Computed values

Compound	Space group	Theory	Wavenumber of the lowest-lying optical phonon at the Brillouin zone centre (negative if imaginary) [cm^-1]
rhombohedral In6GaP2Sb5	R3m	MACE-MPA-0 (machine-learned potential)	20.15
Ta4Nb2C3	P3m1	PET-OMat-S (machine-learned potential)	45.34
rhombohedral LiLaTe2	R-3m	HSE06 hybrid DFT	88.16
trigonal In3Al3As2Sb4	P3m1	DFT (PBEsol)	23.30
tetragonal BeAg2PbS4	I-42m	DFT (PBEsol)	45.05
tetragonal Sr2BaBN3	P4/mmm	MACE-MPA-0 (machine-learned potential)	57.28
cubic V7AlN2	Fm-3m	PET-MAD-S 1.6 (machine-learned potential)	42.54
1T-MnTe2	-	vdW-DF-cx	93.88
tetragonal Sr2Rh4NiP3	P-4m2	MACE-MPA-0 (machine-learned potential)	53.97
rhombohedral Sn7S6Te	R-3m	PET-MAD-S 1.6 (machine-learned potential)	-71.30
tetragonal YLuBi2	P4/mmm	DFT (PBEsol)	43.24
Ge4Sn3Se2Te5	R3m	PET-OMat-S (machine-learned potential)	20.49
trigonal ordered In0.25Ga0.75P0.75Sb0.25	P3m1	PET-OMAD-S (machine-learned potential)	36.54
trigonal ordered Ga0.5Al2.5BN4	P3m1	PET-OMat-S (machine-learned potential)	81.24
rhombohedral SnBi2ZrO6	R3	MACE-MPA-0+D3(BJ) (machine-learned potential)	65.40
triclinic C18H10Cl2O2S2	P-1	r2SCAN+D3(BJ)	56.93